DFT results

- reaction RuCp2* → Ru(cyclo[CCHCHCHCH])(Cp)* + H* on Ru(0001) precovered with 7.5 H per nm², cell cross-section 1.59 nm^2: harmonic transition-state theory on r2SCAN+rVV10//rev-vdW-DF2 (remark: the same calculation in rev-vdW-DF2 missed its lab check on clean surfaces' barriers; may be too fast, as any rise to the separated fragments isn't counted) log10 k_fwd (s⁻¹) at 200 °C 11.6, log10 k_fwd (s⁻¹) at 300 °C 11.8, log10 k_fwd (s⁻¹) at 400 °C 11.9
- the reaction SiH2F2* → SiH2F* + F* on Mo(111): harmonic transition-state theory on RPBE//rev-vdW-DF2 (remark: it probably has a faster way to split) log10 k_fwd (s⁻¹) at 200 °C 11.1, log10 k_fwd (s⁻¹) at 300 °C 11.4, log10 k_fwd (s⁻¹) at 400 °C 11.6, base-10 logarithm of the per-site reverse rate constant in s⁻¹ at 300 °C and unit coverages 1.5, base-10 logarithm of the reactive sticking coefficient at 300 °C 0.0